DFT results

Calculations on the reaction AlH3(N(CH3)3)* → AlH2(N(CH3)3)* + H* on Al-terminated θ-CuAl2(001) precovered with 1.1 dmap per nm² (1.83 nm² cell, dmap: 1-dimethylamino-2-propoxide) with rev-vdW-DF2 (remark: the surface itself rearranges) yield a breaking Al-H bond distance at the TS of 3.86 Å, a transition-state imaginary-mode wavenumber with immobile slab atoms, sign dropped of 281 1/cm, a transition-state net Bader charge of the adsorbate of -1.13 e and an E_ZPE(TS) − E_ZPE(IS) of -0.09 eV.
With rev-vdW-DF2, we obtain for AlH₂(N(CH₃)₃)(a) → AlH(N(CH₃)₃)(a) + H(a) on IrAl (110) with Al/Ir termination a breaking Al-H bond distance at the TS of 3.03 Å, a transition-state imaginary-mode wavenumber with immobile slab atoms, sign dropped of 282 1/cm, a transition-state net Bader charge of the adsorbate of 1.10 e and an E_ZPE(TS) − E_ZPE(IS) of -0.06 eV.
With rev-vdW-DF2, we obtain for the reaction AlH(N(CH3)3)* → Al(N(CH3)3)* + H* on Al/Co-terminated CoAl(110) a breaking Al-H bond distance at the TS of 2.26 Å, a transition-state imaginary-mode wavenumber with immobile slab atoms, sign dropped of 407 1/cm, a transition-state net Bader charge of the adsorbate of 0.95 e and an E_ZPE(TS) − E_ZPE(IS) of -0.05 eV.
Calculations on the reaction AlH2Cl* → AlHCl* + H* on Cu(111) with rev-vdW-DF2 yield a breaking Al-H bond distance at the TS of 1.91 Å, a transition-state imaginary-mode wavenumber with immobile slab atoms, sign dropped of 123 1/cm, a transition-state net Bader charge of the adsorbate of 0.23 e and an E_ZPE(TS) − E_ZPE(IS) of -0.05 eV.
With rev-vdW-DF2, we obtain for the elementary step AlH₂I* + * → AlHI* + H* on Mo(110) a breaking Al-H bond distance at the TS of 2.16 Å, a transition-state imaginary-mode wavenumber with immobile slab atoms, sign dropped of 440 1/cm, a transition-state net Bader charge of the adsorbate of -0.32 e and an E_ZPE(TS) − E_ZPE(IS) of -0.06 eV.
With rev-vdW-DF2, we obtain for the reaction AlH3(N(CH3)3)* → AlH2(N(CH3)3)* + H* on Al/Ni-terminated NiAl(110) precovered with 2.4 acac per nm² (1.64 nm² cell, acac: acetylacetonate) a breaking Al-H bond distance at the TS of 2.62 Å, a transition-state imaginary-mode wavenumber with immobile slab atoms, sign dropped of 409 1/cm, a transition-state net Bader charge of the adsorbate of 0.37 e and an E_ZPE(TS) − E_ZPE(IS) of -0.08 eV.
Calculations on the elementary step AlH₃Br* + * → AlH₂Br* + H* on W(110) with rev-vdW-DF2 yield a breaking Al-H bond distance at the TS of 1.93 Å, a transition-state imaginary-mode wavenumber with immobile slab atoms, sign dropped of 280 1/cm, a transition-state net Bader charge of the adsorbate of -0.43 e and an E_ZPE(TS) − E_ZPE(IS) of -0.05 eV.
Calculations on AlH₃Br* dissociation to AlH₂Br* + H* on the Al₃Sc(111) surface exposing both Al and Sc with rev-vdW-DF2 (remark: the saddle has no imaginary mode on a rigid slab; the saddle is mainly another motion than the bond's breaking) yield a breaking Al-H bond distance at the TS of 1.80 Å, a transition-state net Bader charge of the adsorbate of -1.13 e and an E_ZPE(TS) − E_ZPE(IS) of -0.01 eV.
With rev-vdW-DF2, we obtain for the reaction AlH2(Me-amd)* → AlH(Me-amd)* + H* on Ru(0001) (Me-amd: N,N'-dimethylacetamidinate) a breaking Al-H bond distance at the TS of 2.35 Å, a transition-state imaginary-mode wavenumber with immobile slab atoms, sign dropped of 408 1/cm, a transition-state net Bader charge of the adsorbate of 0.70 e and an E_ZPE(TS) − E_ZPE(IS) of -0.05 eV.
Calculations on AlHCl₂* → AlCl₂* + H* on the Al-terminated Al₃Ti(110) surface with rev-vdW-DF2 yield a breaking Al-H bond distance at the TS of 2.85 Å, a transition-state imaginary-mode wavenumber with immobile slab atoms, sign dropped of 483 1/cm, a transition-state net Bader charge of the adsorbate of -1.44 e and an E_ZPE(TS) − E_ZPE(IS) of -0.07 eV.
With rev-vdW-DF2, we obtain for AlH₂(N(CH₃)₂)(a) → AlH(N(CH₃)₂)(a) + H(a) on RhAl (110) with Al/Rh termination a breaking Al-H bond distance at the TS of 2.45 Å, a transition-state imaginary-mode wavenumber with immobile slab atoms, sign dropped of 341 1/cm, a transition-state net Bader charge of the adsorbate of 0.73 e and an E_ZPE(TS) − E_ZPE(IS) of -0.04 eV.
Calculations on the reaction AlH(Cp)* → Al(Cp)* + H* on Al-terminated Al3Ta(110) with rev-vdW-DF2 (remark: the saddle is mainly another motion than the bond's breaking) yield a breaking Al-H bond distance at the TS of 2.67 Å, a transition-state imaginary-mode wavenumber with immobile slab atoms, sign dropped of 267 1/cm, a transition-state net Bader charge of the adsorbate of -0.52 e and an E_ZPE(TS) − E_ZPE(IS) of -0.03 eV.
With rev-vdW-DF2, we obtain for AlH(CH₃)* → Al(CH₃)* + H* on the Al-terminated RuAl(100) surface a breaking Al-H bond distance at the TS of 3.63 Å, a transition-state imaginary-mode wavenumber with immobile slab atoms, sign dropped of 55 1/cm, a transition-state net Bader charge of the adsorbate of -1.20 e and an E_ZPE(TS) − E_ZPE(IS) of -0.06 eV.